First-principles data

r2SCAN+U predicts that HgV₂P₄O₁₄ [P1̄] has a magnetization of 0.18 T.

r²SCAN predicts that TmIr₃B₂ (thulium iridium boride) [P6/mmm] has an interband ε2 at 0.5 eV of 64, an interband ε2 at 0.75 eV of 38, an interband ε2 at 1 eV of 24, an interband ε2 at 1.25 eV of 20, an interband ε2 at 1.5 eV of 18 and an interband ε2 at 2 eV of 17.

r2SCAN+rVV10 predicts that NH₃SO₃ [Pbca] has a shortest N–H bond length of 1.03 angstrom and a shortest S–O bond length of 1.44 angstrom.

r²SCAN predicts that NbCuSi (niobium copper silicide) [I4/mmm] has a bulk modulus K of 194 GPa.

r2SCAN+rVV10 gives La8P3Te4Se [R-3m] an average QTAIM charge of La of 1.58 e, an average QTAIM charge of P of -1.91 e, an average QTAIM charge of Te of -1.35 e and an average QTAIM charge of Se of -1.49 e.

r²SCAN gives intermetallic RhPd₆Cu [P4/mmm] a real part ε1 of the complex permittivity for 633 nm light of -18 and an optical dielectric constant (imaginary part, 633 nm) of 22.

r2SCAN+rVV10 predicts that C₁₁H₁₃CrNO₅S [P1̄] has a zz component of the N electric-field-gradient tensor in its principal axis system of -6.68 ×10²¹ V/m², a N-site field-gradient asymmetry parameter of 0.37, an absolute value of eQV_zz/h at the nitrogen nucleus of 3.30 MHz, a position of the highest-frequency peak in the nitrogen NQR spectrum of 2.78 MHz, a zz component of the Cr electric-field-gradient tensor in its principal axis system of 6.29 ×10²¹ V/m² and a Cr-site field-gradient asymmetry parameter of 0.36.

r2SCAN+rVV10 predicts that Ba₂GaZrTe₅ (barium gallium zirconium telluride) [Cmc2₁] (remark: metallic, and in good metals electrons carry most of the heat) has a Pugh ratio (K/G) of 1.98, a longitudinal speed of sound of 3.12 km s⁻¹, a speed of sound (transverse waves) of 1.71 km s⁻¹, an average acoustic velocity of 1.91 km s⁻¹, a T_Debye of 175 K and a κph,min of 0.35 W/mK.

HSE06 gives K₄CaNp₃O₁₂ (potassium calcium neptunium oxide) [Im3̄m] a theoretical energy band gap of 3.66 eV.

r2SCAN+rVV10 shifted to the HSE06 gap gives AuYSrTe₂S [Cmcm] a theoretical absorption onset energy minus bandgap of 0.56 eV, an E_onset (direct absorption, α = 10/μm) of 2.47 eV, an optical absorption coefficient for vertical transitions at a wavelength of 589 nm of 3.2 per μm and an ideal solar cell efficiency for a 0.5 μm thick absorber with direct absorption only of 17.9 %.

r²SCAN predicts that Ti2MnIr2CuGa2 [P-4m2] has a total magnetic moment per atom of 0.00 μ_B/atom.

HSE06 predicts that YTlSi₂O₆ [C2/c] has a theoretical energy band gap of 5.41 eV.

r²SCAN predicts that Mo₆PrSe₈ Chevrel phase (remark: metallic, and in good metals electrons carry most of the heat) has a Pugh ratio (K/G) of 1.99, a longitudinal speed of sound of 4.23 km s⁻¹, a speed of sound (transverse waves) of 2.32 km s⁻¹, an average acoustic velocity of 2.59 km s⁻¹, a T_Debye of 279 K and a κph,min of 0.65 W/mK.

r²SCAN gives intermetallic BaPt₃ [R3̄m] a modulus of rigidity of 34.2 GPa, an elastic modulus (E) of 90.7 GPa, a Poisson ratio of 0.33, a theoretical density of 12.2 g/cm3, a bulk modulus (K) of 79.8 GPa and an elastic anisotropy index Aᵁ of 25.

r2SCAN+U+rVV10 gives CsW3Cl9 [P-3] a Cs 5p PDOS per atom integrated over occupied states of 6.0, an occupied Cs 5p band center relative to the valence band maximum of -6.87 eV, a W 5d PDOS per atom integrated over occupied states of 4.5, an occupied W 5d band center relative to the valence band maximum of -2.96 eV, a Cl 3p PDOS per atom integrated over occupied states of 5.4 and an occupied Cl 3p band center relative to the valence band maximum of -3.04 eV.

r2SCAN+rVV10 gives Nb2IrTe6 [C2/m] an interband ε2 at 0.5 eV of 47, an interband ε2 at 0.75 eV of 30, an interband ε2 at 1 eV of 21, an interband ε2 at 1.25 eV of 16, an interband ε2 at 1.5 eV of 11 and an interband ε2 at 2 eV of 7.9.